* rock-salt barium monoselenide, uniaxially strained by -0.5% along [110]: TASK (remark: doubtful) me* 0.41 m_0
* trigonal Sb₂SrZn₂ (space group P3̄m1): PBEsol near-Fermi-level density of states (DOS, window half-width ≈ 0.2 eV) 0.042 states/eV per atom